- bare, unpassivated (110) RuAl, surface Ru atom (bonded to 6 Al and 4 Ru, and to I of the adsorbate; 0.1 Å above the adsorbate-free surface's top heavy atom; one of 5 alike) beside reacted SiI4 (split into ISi (on Ru) and 3 × I (on Ru)), surface concentration Γ = 1.00 nm⁻²: PBEsol ΔSCF on r2SCAN+rVV10 geometries (remark: its lab check passed, but had no case like this; other products may be lower) core-level Ru 3d5/2 binding-energy shift (relative to the substrate's own line) 0.08 eV